Computed values

We ran HSE06 + SOC on negative charge carriers (e⁻) in calcium dihydroxide (P21/c) and found that its absolute Seebeck coefficient S(T = 600 K) at doping level N = 1e+18 cm⁻³ is -490 uV/K, its absolute Seebeck coefficient S(T = 600 K) at doping level N = 1e+19 cm⁻³ is -294 uV/K and its absolute Seebeck coefficient S(T = 600 K) at doping level N = 1e+20 cm⁻³ is -121 uV/K.